[r²SCAN+rVV10] AtO₂Ta [Cmcm]: hole mass (along a) = 0.31 m_e, hole mass (along c) = 0.90 m_e, hole mass (along b) = 1.6 m_e
[r²SCAN+rVV10] C₆H₆N₂O₄S [P2₁]: hole mass (at 7° from the normal to the bc plane) = 4.8 m_e, hole mass (along b) = 9.8 m_e, hole mass (at 7° from c) = 23 m_e